Formula  Symmetry  Functional  Result
Mg$_2$AuZn$_6$  C2/m, monoclinic  r2SCAN  Zn–Zn nearest-neighbor distance 2.51 angstrom; Au–Zn nearest-neighbor distance 2.60 angstrom; Mg–Au nearest-neighbor distance 2.80 angstrom
Mn2RhN  R-3m  r2SCAN  perceptual lightness L* 79; a* 2; CIELAB yellow-blue coordinate b* 3; CIELAB chroma C* 4
Mg2TiIr5Si2  P4/mbm  r2SCAN  unscreened free-electron (Drude) plasma energy 4.13 eV; lowest unscreened intraband plasma energy over electric-field directions 1.78 eV; lowest plasmon frequency 20.98 eV; absorptance averaged over the solar spectrum in the opaque limit 43 %; luminous transmittance T$_{lum}$ for a 10 nm thin film 23 %; hyperbolic window width 0.00 eV
CsAsOF$_4$  P2$_1$/c, monoclinic  r2SCAN  K$_0$ 19 GPa
RbCuZrSe2S  Cmcm  r2SCAN  V$_{zz}$ at the Rb nucleus 3.90 ×10²¹ V/m²; EFG asymmetry (Rb) 0.36; abs(C$_Q$) for Rb 12.6 MHz; highest Rb NQR frequency 6.43 MHz; V$_{zz}$ at the Cu nucleus 2.04 ×10²¹ V/m²; EFG asymmetry (Cu) 0.72
Tl2FeHfO6  R3  r2SCAN+U  average Bader volume per Tl atom 17.4 Å³; average Bader volume per Fe atom 7.8 Å³; average Bader volume per Hf atom 9.9 Å³; average Bader volume per O atom 12.5 Å³
MgVF$_4$  Cmmm, orthorhombic  r2SCAN+U  CBM effective mass 0.55 m_e
KNd(SO$_4$)$_2$  P$\bar{1}$, triclinic  r2SCAN  CBM effective mass 5.20 m_e